{"formula": "CoF2(110)", "case": "reaction Co* + 2 F* → Co vacancy + CoF2(g) at a top Co atom (originally bonded to 5 F), 1.25 nm² cell", "xc": "RPBE//r2SCAN+rVV10", "remark": "not checked against measurements; its electronic state is in doubt", "energy cost of releasing the etch product from the surface into the gas phase [eV]": 1.94}
{"formula": "amorphous ZrSiO4", "xc": "DD-PBE0 on r2SCAN+rVV10 cells", "remark": "a learned potential made the glass", "calculated electronic gap with band tails included [eV]": 6.78}
{"formula": "bare, unpassivated (001) surface of the monoclinic polymorph of HfO₂", "case": "surface Hf atom (bonded to 5 O, and to Cl of the adsorbate; 0.9 Å below the adsorbate-free surface's top heavy atom; one of 2 alike) beside intact adsorbed AlCl3, coverage = 0.95/nm2", "xc": "r2SCAN ΔSCF on r2SCAN+rVV10 geometries", "remark": "its lab check passed, but had no case like this; the surface is metastable, as it has a lower form; at best metastable, as a reacted form is lower; less sure for a transition metal in a compound", "Hf 4f7/2 CLS relative to the substrate component [eV]": 0.16, "initial-state contribution to the Hf 4f7/2 core-level shift relative to the substrate peak [eV]": 0.05, "relaxation contribution to the Hf 4f7/2 chemical shift with respect to the substrate peak [eV]": 0.11}
{"formula": "α-cristobalite SiO2(101) with 4.9 single silanols per nm²", "case": "band of the rock of CH3 bonded to Si (mixed with the antisymmetric Si-C stretch of CH3 bonded to Si; the 3rd highest in wavenumber of 3 such; 2 modes per cell) at the reacting site before the step O-SiMe3* + HfCl4 → O-HfCl3* + SiMe3Cl (earlier: SiMe3(NMe2) binds at O-H and loses NMe2 as HNMe2), 1.6 nm² cell", "xc": "rev-vdW-DF2", "remark": "such values missed their lab check in r2SCAN+rVV10; less sure, as it couples to atoms that were held", "harmonic freq. (intensity-weighted avg.) [cm-1]": 659}